First-principles data

According to GGA-PBEsol, Pb<sub>4</sub>Te<sub>3</sub>Se (Pm-3m) (remark: doubtful: the cell and its end members may not have kept one structure) has an E<sub>mix</sub> (ref. PbTe and PbSe, both Fm-3m) of 23.94 meV atom⁻¹.
According to GGA-PBE, Pb<sub>2</sub>TeSe (P4/mmm) has an E<sub>mix</sub> (ref. PbTe and PbSe, both Fm-3m) of 31.10 meV atom⁻¹.